| Compound | Space group | Method | Result |
|---|---|---|---|
| Ba2SeTe | P4/mmm | AFQMC | cohesive energy 4.386 eV/atom |
| TaNb₂ | Cmcm, #63 | r²SCAN | density 11.26 g/cm³; mean distance to the nearest neighbour 2.840 Å; lattice constant a 3.308 Å; lattice constant b 13.96 Å; lattice constant c 4.685 Å; mean distance from the Ta site to its 14 nearest neighbours 3.051 Å |
| Hg₅SSeTe₃ | Cm, #8 | r²SCAN | volume 32.2 Å³/atom |
| BaSrPt2Ga2Sn4 | Amm2 | HSE12s | volume 24.6 Å³/atom |